1. BaAs3 (space group C2/m), +1.6% biaxial strain in the (001) plane, other dimensions held: HSE06 (remark: doubtful) calculated band gap 0.29 eV
2. Mg2Cd4S3Se3 (space group P3m1), -1% biaxial strain in the (0001) plane: HSE06 calculated band gap 2.01 eV